First-principles data

Compound	Space group	Case	Functional	Remark	Result	experiment
YZnGa3	-	(100) film, about 8 Å thick	HSEsol	-	workfunction 4.31 eV	-
monoclinic Cd1 Hg5 Mg4 Te10	C2	-	PET-MAD-S 1.6 (machine-learned potential)	-	GH 10.68 GPa; Young's modulus (Voigt–Reuss–Hill average) 29.29 GPa; maximum phonon frequency at Γ (simulation cell) 272.5 1/cm; formation energy referenced to the I-4m2 phases of Mg₂Cd₃Te₅ and Mg₂Hg₃Te₅ 0.322 meV per atom; νH 0.371; longitudinal sound speed in the polycrystalline material 2.960 km s⁻¹	-
Al3GaS4I4	Cm	-	r2SCAN+D3(BJ)	-	average electron effective mass 0.49 m0	-
alpha-gallium oxide	R-3c	Ge at the O position, 1 in 24	PBE0	-	computed maximum gap around the Fermi energy 3.066 eV; computed E_LUMO − E_HOMO 3.066 eV	undoped Ga2O3 (α, corundum, R-3c): band gap = 5.1 eV
trigonal Al2 In1 P2 Sb1	P3m1	(11-20)-oriented surface, 6.1 Å film	hybrid DFT (HSE06)	-	EA 4.64 eV	-
trigonal BaSi2	P-3m1	neutral Ba-on-Si antisite, 54-atom cell, Si-rich	r2SCAN+rVV10	-	formation enthalpy 4.36 eV	-
monoclinic Cu2 Hf1 Rb2 Te4	C2/m	(010)-oriented surface, 8.3 Å film	hybrid DFT (HSE06)	-	computed E_gap 1.84 eV	-
tetragonal Cs1 Na2 Rb1 Se2	P4mm	neutral Na self-interstitial, 24-atom cell, from the pure elements	SCAN	doubtful: it includes the strain energy of another functional's geometry	formation enthalpy 2.08 eV	-
triclinic Al1 In6 Sb7	P1	-	DFT (PBEsol)	-	length of lattice vector a 6.467 Å; unit cell dimension b 7.917 Å; c 10.23 Å	-
Bi4SeS3Cl4	Pm	-	r2SCAN+D4	-	atomic volume 26.7 Å3/atom	-
rhombohedral Ge2 N4 Zr1	R3m	Ga at the Ge position (3-fold site), 1 in 8	OFR2	-	total spin magnetic moment of the cell 0.963 Bohr magnetons; maximum site-projected spin moment 0.064 Bohr magnetons	-
tetragonal cerium fluorosulfide	P4/nmm	-	PBEsol+SOC	-	net magnetization 0.28 Bohr magnetons per atom	-
monoclinic Pd1 Zn3	C2/m	-	DFT (r2SCAN)	-	length of lattice vector a 5.353 Å; unit cell dimension b 5.353 Å; c 8.191 Å	-
monoclinic Ba2 Ca1 Sr6	C2/m	(100)-oriented surface, 12.5 Å film	DFT (LDA)	doubtful: it includes the strain energy of another functional's geometry	surface formation energy 0.63 J/m2	-
orthorhombic silicon diselenide	Ibam	Sn at the Si position, 25% Sn	HSE06+D3	-	computed maximum gap around the Fermi energy 2.621 eV; computed E_LUMO − E_HOMO 2.621 eV	undoped SiSe2 (phase not stated): band gap = 2.4 eV
monoclinic Hg1 Li1 Te2 Tl1	C2/m	(001)-oriented surface, 9.1 Å film	DFT (r2SCAN)	-	ionization potential 4.98 eV	-